compound & space group & system & theory & remark & result \\
\hline
W9Mo2Si16 & #1 & far configuration & TM & doubtful: it includes the strain energy of another functional's geometry & pair interaction energy E_int (negative values indicate attraction) -0.640 eV \\
ZnGa2PoTe3 & Cm & - & PET-MAD-S 1.6 (machine-learned potential) & - & heat of formation -0.4 eV/atom \\